lanthanum titanium trioxide in Imma / optB86b-vdW / density of electronic states g(E) within roughly 0.2 eV on either side of the Fermi level: 0.462 states/eV per atom
Ta₃SBr₇ in Cm, uniaxial strain ε = +1.5% along [010] / r2SCAN+D3(BJ) / R(589 nm): 23.69 % / RI at 589 nm: 2.889 / 589 nm extinction coefficient: 0.135 / RI at 193 nm: 2.510 / 193 nm extinction coefficient: 1.145
Sn₃S₃Se₂Te in P3m1, ε_biax = -0.8% in the (0001) plane / r2SCAN+D3(BJ) / energy relative to the unstrained structure: 1.466 meV atom⁻¹ / mean in-plane stress σ∥ (positive = tensile): -1.110 GPa
Co₄Pt₇ in P1̄ / PBEsol / spin polarization ratio near the Fermi energy: -43.26 % / largest atomic spin magnetic moment: 1.905 μ_B
Pt₅ScSb in P4/mmm, at p = 3 GPa / HSE06 / cell volume per atom: 16.9 Å^3/atom
Co6NiTa2V2 in P3m1 / r²SCAN / ΔHf: 0.03 eV atom⁻¹
Pb₂ZnMgP₄O₁₆ in C2/m / r²SCAN / mean bond length between the Pb site and its 6 nearest neighbours: 2.183 Å
HgCdZn₃SeTe₄ in Pm / HSE06 / calculated band-gap energy: 0.80 eV
PtIn₂CuO₆ in R3 / MACE-MPA-0 (machine-learned potential) / incompressibility: 146 GPa
Ti₄Se₅S₃ in Pm / r2SCAN+rVV10 / density of electronic states g(E) within roughly 0.4 eV on either side of the Fermi level: 0.252 states/eV per atom
TiP-type HfAs in P6₃/mmc, ε_biax = +3% in the (0001) plane / r²SCAN / density of electronic states g(E) within roughly 0.2 eV on either side of the Fermi level: 0.328 states/eV per atom / energy relative to the unstrained structure: 20.10 meV atom⁻¹ / mean in-plane stress σ∥ (positive = tensile): 5.338 GPa
CdCuLuAs₂ in P3m1 / HSEsol / calculated direct band gap: 1.000 eV